r2SCAN+U+rVV10 predicts that RbCdMnBr5 (C2/c) has a distance to the next valence band of its spin of 0.00 eV. DFT-r2SCAN gives SrNpTiO6 (P-31c) a distance to the next valence band of its spin of 0.00 eV and a distance to the valence top of the other spin of 0.74 eV. DFT-r2SCAN gives monoclinic Ag2Sc2US6 (C2/m, monoclinic) a distance to the next valence band of its spin of 0.01 eV. r2SCAN+U gives trigonal Rb2Fe4O7 (P-31m, trigonal) a distance to the next valence band of its spin of 0.61 eV. r2SCAN+U predicts that MnSO4·H2O (C2/c) has a distance to the next valence band of its spin of 0.24 eV. r2SCAN+U+rVV10 predicts that Cs2MnGeBr6 (Fm-3m) has a distance to the next valence band of its spin of 0.33 eV. r2SCAN+U+rVV10 gives trigonal MgMnSnCl6 (P-31c, trigonal) a distance to the next valence band of its spin of 0.56 eV. r2SCAN+U gives hexagonal Ba3CoSb2O9 (P63/mmc, hexagonal) a distance to the next valence band of its spin of 0.00 eV. r2SCAN+rVV10 gives triclinic C12H12N8NiO (P-1, triclinic) a distance to the next valence band of its spin of 0.11 eV and a distance to the valence top of the other spin of 0.01 eV. r2SCAN+rVV10 predicts that orthorhombic BaGdAuSe2S (Cmcm, orthorhombic) has a distance to the next valence band of its spin of 0.13 eV. r2SCAN+rVV10 gives rhombohedral K4Np3S8 (R-3m, rhombohedral) a distance to the next valence band of its spin of 0.02 eV. r2SCAN+rVV10 predicts that tetragonal Na6AuBr8 (I4/mmm, tetragonal) has a distance to the next valence band of its spin of 0.43 eV. r2SCAN+rVV10 predicts that PdPaI6 (C2/m) has a distance to the next valence band of its spin of 0.40 eV.